Simulation summary

Formula & System & Theory & Remark & Out-of-plane polarization in the film's middle as a share of the bulk's [%] \\
\hline
shorted MIM capacitor with a wurtzite Al$_{0.86}$B$_{0.14}$N(0001) dielectric and Ir(111) electrodes & film: 8 cation layers, single domain, alloy ordering: zigzag minority-cation chains, electrodes: FCC Ir strained to film, interfaces: abrupt & r²SCAN+rVV10 & not checked against measurements & 99 \\
a shorted capacitor of polar (Pca21) HfO2 (111) between Ru(0001) electrodes & 6 cation planes thick, hcp Ru strained to fit the film, abrupt single-domain model, polarization counted from cubic fluorite, with 1/2 F added for each outermost cation at its top interface, polarized toward the top interface & r²SCAN+rVV10 & not checked against measurements & 110 \\
zero-bias junction of w-Al$_{0.86}$B$_{0.14}$N(0001) with Si-terminated CoSi$_{2}$(111) on both sides & 8-cation-plane film, zigzag-chain ordered alloy, fluorite CoSi$_{2}$ electrodes strained in-plane to match the film, sharp interfaces, single domain & r²SCAN+rVV10 & not checked against measurements; the electrode is strained by up to 7.1%; an electrode reconstructed & 101 \\
zero-bias junction of FE Hf$_{0.5}$Zr$_{0.5}$O$_{2}$(001) (Pca2_1) with N-terminated HfN(111) on both sides & 8 cation layers, ordered alloy, rock-salt HfN strained to match the film, abrupt interfaces, single domain, polarization referenced to cubic fluorite & r²SCAN+rVV10 & not checked against measurements; the electrode is strained by up to 5.3%; an electrode reconstructed & 89 \\